Calculations on Sc3Pt4Al7 (C2/m) with DFT (r2SCAN) yield a nearest neighbours (Pt–Al) of 2.51 Å and a nearest neighbours (Sc–Pt) of 2.86 Å.
With DFT (r2SCAN), we obtain for LaNdCu2O2S2 (P4mm, no. 99) a hole mass (in the ab plane) of 0.90 m_e and a hole mass (along c) of 5.0 m_e.
Calculations on Rb2AgSbCl6 (P2_1/c, no. 14) with r2SCAN+rVV10 yield a mean Bader charge (Rb) of 0.88 e, a mean Bader charge (Ag) of 0.65 e, a mean Bader charge (Sb) of 1.66 e and a mean Bader charge (Cl) of -0.68 e.
Calculations on RbUTaS6 (P312, no. 149) with r2SCAN+rVV10 shifted to the HSE06 gap yield a computed onset above band gap of 0.16 eV, an onset of direct absorption at 10 per μm of 2.35 eV, a direct absorption at 589 nm of 3.5 per μm and an efficiency of an ideal solar cell 0.5 μm thick by direct absorption of 20.9 %.